r2SCAN run on ZnAl2Te4 (Fd-3m) finished: volume = 27.5 Å³/atom